La3LuCo2Sn5 (Cm) by PET-OMat-S (machine-learned potential) => cell volume per atom 25.4 Å^3/atom
Ba2Pd6GaAl (R-3), (11-20) surface, 6.6 Å film by DFT (PBEsol) => workfunction 3.82 eV
InSiTe3 (P-31m), two-dimensional structure, 2 layers by HSE06+D3 => IP 5.62 eV
CuAuCa2 (P4/mmm) by TM => DOS near E_F (about ±0.4 eV) 0.644 states/eV per atom
Ga3NbTi4 (I4/mcm) by DFT (PBEsol) => formation energy -0.45 eV atom⁻¹
Al2Ga4P3Sb3 (Cm) by HSE06 hybrid DFT => computed widest band gap in the vicinity of the Fermi level 1.175 eV, computed energy gap between occupied and unoccupied states 1.175 eV
ZnCdS2(010) surface (Pmc21), 6.9 Å film by r2SCAN+D3(BJ) => electron affinity χ 3.67 eV
L10 VIr (P4/mmm) by DFT-LDA => DOS near E_F (about ±0.2 eV) 1.097 states/eV per atom, mean carrier speed at the Fermi energy 4.405 10⁵ m/s
HgCd3Te4 (Amm2), In at the Hg position, 1 in 4 by HSE06 hybrid DFT (remark: doubtful: it includes the strain energy of another functional's geometry) => substitutional energy 0.43 eV
Ga2InCa5 (Fmmm), neutral Ca on the In site, 32-atom cell, from the pure elements by DFT (PBEsol) => E_f 1.98 eV
hexagonal YSi2 by DFT-LDA => DOS near E_F (about ±0.2 eV) 0.616 states/eV per atom, mean carrier speed at the Fermi energy 6.688 10⁵ m/s
Bi2Ni2ZrMg(110) surface (I-42d), 10.9 Å film by vdW-DF3-opt2 (remark: doubtful: it includes the strain energy of another functional's geometry) => E_surf 1.31 J/m²
Al2AuSc3, (110)-oriented slab, about 10 Å thick, with Ga for the outermost Al by HSE06 hybrid DFT (remark: doubtful: this k-mesh is coarse for a metal) => workfunction 3.90 eV
TaW5Mo (Fmm2), (100) surface, 7.9 Å film by r2SCAN+SOC => workfunction 4.16 eV
CoLaPoO6(11-20) surface (P312), 5.2 Å film by HSE06 hybrid DFT => electron affinity χ 5.14 eV
Ru2TaTi (Cmmm), neutral Ru-site vacancy (8-fold site), 24-atom cell by AM05 => DOS near E_F (about ±0.4 eV) 0.750 states/eV per atom
Pd3Au4Cu (C2/m), (010) surface, 10.0 Å film by EAM (force field) => E_surf 1.32 J/m²
MnCo2Sn (Fm-3m), Mg substituting for Co, 1 in 16 by DFT (PBEsol) => DOS near E_F (about ±0.4 eV) 0.465 states/eV per atom, degree of spin polarisation around E_F 39.21 %, cell spin magnetic moment 39.08 μB, maximum atom-resolved spin moment 3.168 μB
SnSr5Se6(010) surface (C2/m), 19.6 Å film by DFT (PBEsol) => electron affinity χ 1.88 eV
LN-type SnZnO3 by r2SCAN meta-GGA => cell volume per atom 11.3 Å^3/atom
Bi4As4Se8Te3S (Pm) by SCAN0 => computed band-gap energy 1.27 eV
K4HClBr2 (P2/m), Se at the Cl position, 1 in 4 by r2SCAN+D4 (remark: doubtful: differences from other cells or methods may come from unequal k-meshes, smearings or other settings) => maximum atom-resolved spin moment 0.789 μB
In2Pd4Mg3 (P-3m1) by r2SCAN meta-GGA => DOS near E_F (about ±0.4 eV) 0.355 states/eV per atom
CuLaCaTe3 (P21/m) by HSE06 hybrid DFT => computed E_g (direct) 1.139 eV
Ti5NbCo6 (Immm) by r2SCAN meta-GGA => DOS near E_F (about ±0.4 eV) 0.811 states/eV per atom
Ga5AlIn2As6Sb2 (P3m1), far pair by r2SCAN meta-GGA => E(pair) − E(isolated defects) -0.237 eV
Mo3N2(10-11) surface (R-3c), 4.2 Å film by DFT (PBEsol) => computed band-gap energy 0.00 eV
BiCsN (C2/m), C at the N position, 1 in 8 by HSE06 hybrid DFT (remark: doubtful: it includes the strain energy of another functional's geometry) => substitutional energy -0.92 eV
AgRhSr4(001) surface (C2/c), 11.5 Å film by optB88-vdW => workfunction 1.28 eV
ordered inverse spinel TiZn2O4, S at the O position (next to 1 Ti and 3 Zn), 1 in 16 by DFT (PBEsol) => substitutional energy 2.76 eV
Mo2W2S5Te3 (P3m1), Sc at the W position (next to 6 S), 1 in 6 by rVV10 => computed energy gap between occupied and unoccupied states 0.000 eV
Al3V2(001) surface (P4132), 11.6 Å film by r2SCAN meta-GGA => E_surf 1.79 J/m²